DFT results

Q: What does HSE06 give for Na2RhNpSe4 (space group P2/m)?
A: The computed band gap is 0.7 eV.

Task: estimate the HSE06 result for HfRb2S4 (space group #61).
Answer: computed band gap 3.1 eV

Task: estimate the HSE06 result for PdSe3Sn (space group #12).
Answer: computed band gap 1.4 eV

Q: What does HSE06 give for MnP2SrTc (space group #119)?
A: The computed band gap is 0.0 eV.

Q: What does HSE06 give for Ca2IrMnO6 (space group #12)?
A: The computed band gap is 0.7 eV.

Q: What does r²SCAN give for CuMo3Ti4 (space group #47)?
A: The computed band gap is 0.0 eV.

Task: estimate the r²SCAN+rVV10 result for Ba3MgO (space group #221).
Answer: computed band gap 0.0 eV

Q: What does r²SCAN+U give for Cu3F8Ru (space group #4)?
A: The computed band gap is 0.0 eV.

Q: What does r²SCAN give for BaCuO2 (space group #152)?
A: The computed band gap is 0.0 eV.

Q: What does HSE06 give for CdO6SbV (space group #163)?
A: The computed band gap is 2.9 eV.

Q: What does HSE06 give for AlNa3Se3 (space group #14)?
A: The computed band gap is 3.5 eV.

Task: estimate the r²SCAN result for Au5Ba6Sn (space group #71).
Answer: computed band gap 0.0 eV

Task: estimate the HSE06 result for Ni7PdPt4 (space group P-1).
Answer: computed band gap 0.0 eV

Q: What does r²SCAN give for CdNa4Se6Si2 (space group #5)?
A: The computed band gap is 2.8 eV.

Task: estimate the r²SCAN result for O9Ra3Re2 (space group #166).
Answer: computed band gap 0.0 eV

Task: estimate the r²SCAN result for CrIr5Mo2 (space group #38).
Answer: computed band gap 0.0 eV

Task: estimate the r²SCAN result for AuBi3Zr5 (space group #193).
Answer: computed band gap 0.0 eV

Task: estimate the HSE06 result for Cl6InK2Y (space group #146).
Answer: computed band gap 4.5 eV

Task: estimate the HSE06 result for HfNa2NiO4 (space group #10).
Answer: computed band gap 4.8 eV

Q: What does HSE06 give for CdF6MgPb (space group #163)?
A: The computed band gap is 5.6 eV.

Task: estimate the HSE06 result for Br2Cl2Cs2Cu (space group #64).
Answer: computed band gap 2.5 eV

Q: What does HSE06 give for BaCrKO4 (space group #62)?
A: The computed band gap is 2.1 eV.

Q: What does HSE06 give for pyrite-type MgTe2?
A: The computed band gap is 1.8 eV.

Task: estimate the HSE06 result for IrMgO6Yb2 (space group #148).
Answer: computed band gap 1.1 eV